{"formula": "Sc2Al", "sg": "P63/mmc", "case": "antisite disorder, long-range order parameter 0.01, where 1 is ordered and 0 random", "xc": "DFT-PBEsol", "remark": "the lattice partly rebuilt itself on relaxing; a cell changed shape, which a film might not allow", "minimum Al–Al nearest-neighbor distance [Å]": 2.52, "smallest separation between any aluminum atom and its nearest scandium neighbour [Å]": 2.67, "minimum Sc–Sc nearest-neighbor distance [Å]": 2.74}